First-principles data

- Co(SCN)2 (C2/m): r2SCAN+rVV10 net magnetic moment μ 0.00 μ_B/atom
- monoclinic Sr₃Si₂P₄ (C2/c): r2SCAN+rVV10 second-order elastic constant C46 -2.4 GPa
- YRuPtSi2 (I-4m2): r2SCAN meta-GGA DOS(EF) 0.39 per eV per atom
- orthorhombic Fr₂PuO₃ (Cmc2₁): r2SCAN+rVV10 me* along c 31 m₀
- rhombohedral Ni₅V(PO₄)₆ (R3): r2SCAN+U average Bader volume of Ni 8.8 Å^3, average Bader volume of V 6.3 Å^3, average Bader volume of P 2.8 Å^3, average Bader volume of O 14.6 Å^3
- cubic YNiAuIn (F4̄3m): r2SCAN meta-GGA DOS(EF) 0.57 per eV per atom
- CoAuSe4 (P2/m): r2SCAN meta-GGA R(450 nm) 46 %, R(550 nm) 50 %, R(633 nm) 49 %, R(650 nm) 49 %
- monoclinic Y₄SbPSe₂ (P2/m): r2SCAN+rVV10 4d orbital population per Y atom (occupied states) 2.1, 5s orbital population per Sb atom (occupied states) 1.4, occupied Sb 5s band center relative to the Fermi level -9.97 eV, 5p orbital population per Sb atom (occupied states) 3.9, occupied Sb 5p band center relative to the Fermi level -2.97 eV, 3p orbital population per P atom (occupied states) 4.0